Calculated properties

When Hf-site Mg in monoclinic hafnium oxide (global-minimum configuration found for each charge state) is calculated with hybrid DFT (HSE06) (remark: not checked against measurements), the relaxation volume (charge 0) is -0.5 Å³, the slope of the formation energy with tensile biaxial strain in the (001) plane (charge 0) is 17 meV/% and the slope of the formation energy with tensile strain under uniaxial stress along [100] (charge 0) is -29 meV/%.
We ran DFT (PBEsol) on an interstitial H atom in cubic indium oxide (in the lowest-lying minimum on its diffusion path) (remark: not checked against measurements) and found that its relaxation volume (charge +1, Fermi level at the valence band top) is 3.8 Å³ and its relaxation volume (charge +1, Fermi level at the conduction band bottom) is 9.1 Å³.
When O-site S in monoclinic zirconia (space group P21/c, no. 14) (global-minimum configuration found for each charge state) is calculated with DD-r²SCAN (remark: not checked against measurements), the relaxation volume (charge 0) is 1.1 Å³, the slope of the formation energy with tensile biaxial strain in the (001) plane (charge 0) is -284 meV/% and the slope of the formation energy with tensile strain under uniaxial stress along [100] (charge 0) is 13 meV/%.
When an Al vacancy in B2 nickel monoaluminide (space group Pm-3m, no. 221) is calculated with DFT (PBEsol) (remark: not checked against measurements), the relaxation volume is -5.8 Å³, the slope of the formation energy with tensile biaxial strain in the (001) plane is 43 meV/% and the slope of the formation energy with tensile strain under uniaxial stress along [100] is 13 meV/%.
We ran DFT (r2SCAN) on Zn-site Cu adjacent to Zn-site Li in zincite (zinc oxide) (global-minimum configuration found for each charge state) (remark: not checked against measurements) and found that its relaxation volume (charge 0) is -4.3 Å³, its slope of the formation energy with tensile biaxial strain in the (001) plane (charge 0) is 52 meV/%, its slope of the formation energy with tensile strain under uniaxial stress along [100] (charge 0, minimum over orientations) is 11 meV/% and its slope of the formation energy with tensile strain under uniaxial stress along [100] (charge 0, maximum over orientations) is 20 meV/%.
When substitutional Ru in α-tantalum is calculated with DFT (r2SCAN) (remark: the same calculation in PBEsol missed its lab check), the relaxation volume is -5.6 Å³, the slope of the formation energy with tensile biaxial strain in the (110) plane is 67 meV/% and the slope of the formation energy with tensile strain under uniaxial stress along [100] is 18 meV/%.
We ran DD-r²SCAN on Ge-site As adjacent to an O vacancy in argutite (germanium dioxide) (global-minimum configuration found for each charge state) (remark: not checked against measurements) and found that its relaxation volume (charge +1, Fermi level at the valence band top) is 3.2 Å³, its relaxation volume (charge +1, Fermi level at the conduction band bottom) is 11.6 Å³, its slope of the formation energy with tensile biaxial strain in the (001) plane (charge +1, Fermi level at the valence band top) is -113 meV/% and its slope of the formation energy with tensile strain under uniaxial stress along [100] (charge +1, Fermi level at the valence band top) is -30 meV/%.
We ran DD-r²SCAN on an interstitial O atom in wurtzite aluminum nitride (space group P63mc, no. 186) (global-minimum configuration found for each charge state) (remark: not checked against measurements) and found that its relaxation volume (charge -2, Fermi level at the valence band top) is 10.8 Å³, its relaxation volume (charge -2, Fermi level at the conduction band bottom) is -3.3 Å³, its slope of the formation energy with tensile biaxial strain in the (001) plane (charge -2, Fermi level at the valence band top) is -409 meV/% and its slope of the formation energy with tensile strain under uniaxial stress along [100] (charge -2, Fermi level at the valence band top) is -145 meV/%.
We ran DFT (r2SCAN) on an Al vacancy in Al3Cu2 (space group P-3m1, no. 164) (site symmetry -3m., multiplicity 1) and found that its relaxation volume (135-site supercell) is -6.3 Å³.
We ran DFT (r2SCAN) on F trapped at a vacancy of N in TaN (space group P-6m2) (F next to 6 Ta and 8 N) (remark: rough, from a coarse k-mesh) and found that its relaxation volume is 3.0 Å³.
When one helium atom captured by a single vacancy in tungsten (space group Im-3m, no. 229) (He coordinated by 14 W) is calculated with DFT (r2SCAN) (remark: rough, from a coarse k-mesh), the relaxation volume is -3.5 Å³.
When a magnesium divacancy in rock-salt magnesium oxide (global-minimum configuration found for each charge state) is calculated with hybrid DFT (HSE06) (remark: not checked against measurements), the relaxation volume (charge -2, Fermi level at the valence band top) is 7.1 Å³ and the relaxation volume (charge -2, Fermi level at the conduction band bottom) is -13.5 Å³.
When substitutional Ta in hcp cobalt (space group P63/mmc, no. 194) is calculated with DFT (PBEsol) (remark: the same calculation in RPBE missed its lab check), the relaxation volume is 5.6 Å³, the slope of the formation energy with tensile biaxial strain in the (001) plane is -123 meV/% and the slope of the formation energy with tensile strain under uniaxial stress along [100] is -36 meV/%.
When substitutional C adjacent to substitutional N in diamond cubic silicon (global-minimum configuration found for each charge state) is calculated with DFT (r2SCAN), the relaxation volume (charge 0) is -35.6 Å³, the slope of the formation energy with tensile biaxial strain in the (001) plane (charge 0) is 272 meV/%, the slope of the formation energy with tensile strain under uniaxial stress along [110] (charge 0, minimum over orientations) is 34 meV/% and the slope of the formation energy with tensile strain under uniaxial stress along [110] (charge 0, maximum over orientations) is 222 meV/%.
We ran DFT (r2SCAN) on an interstitial O atom in titanium trialuminide (space group I4/mmm, no. 139) (a further low-energy site, O surrounded by 1 Ti and 4 Al, offset 1.83 Å from the closest undisplaced Ti position) (remark: rough, from a coarse k-mesh) and found that its relaxation volume is 5.1 Å³.
We ran hybrid DFT (HSE06) on an interstitial Br atom in zinc-blende Si0.5Ge0.5 (ordered phase of the alloy, lowest-energy point on the hopping path) (remark: a rival form or path lies close; not checked against measurements) and found that its relaxation volume (charge -1, Fermi level at the valence band top) is 23.5 Å³ and its relaxation volume (charge -1, Fermi level at the conduction band bottom) is 26.3 Å³.